According to r²SCAN+rVV10, the reaction C4H9S* → C4H8 + SH* at a full inhibitor layer of butanethiol (bound by BuSH → C4H9S* + ½ H2; 7.0 per nm²) on bare Rh(111) (0.99 nm² cell) (remark: r2SCAN+rVV10's magnetism here may be an artefact) has a d_H-S (new bond, product state) of 1.36 Å.